At the DFT (PBE) level, half-Heusler LiCdAs shows a bulk modulus B of 48 GPa.
At the DFT (PBE) level, MgCdZn2O4 (Pm, #6) shows a bulk modulus B of 114 GPa.
According to DFT (PBE), Sb4Se3Te3 (C2/m, #12) has a bulk modulus B of 17 GPa.
According to PET-OMat-S (machine-learned potential), AgCuAs2S2 (Pmn2_1, #31) has a bulk modulus B of 56 GPa.
At the DFT (PBEsol) level, Li2Zn2SbP (P-4m2, #115) shows a bulk modulus B of 56 GPa.
According to PET-OMAD-S (machine-learned potential), Ga7AsP3Sb3 (R3) has a bulk modulus B of 62 GPa.
According to PET-OMAD-S (machine-learned potential), Si3C2Ge (Imm2, #44) has a bulk modulus B of 152 GPa.
At the DFT (r2SCAN) level, BaAgCuO2 (C2/c) shows a bulk modulus B of 69 GPa.
At the SevenNet-0 (machine-learned potential) level, BeAl2Ni3 (P-3m1, #164) shows a bulk modulus B of 171 GPa.
According to DFT (LDA), Al3Co (Pm-3m, #221) has a bulk modulus B of 142 GPa.
At the PET-MAD-S 1.6 (machine-learned potential) level, Cu2PBr (R3m, #160) shows a bulk modulus B of 59 GPa.
According to PET-OMAD-S (machine-learned potential), NaLiAg6I8 (F-43m, #216) has a bulk modulus B of 24 GPa.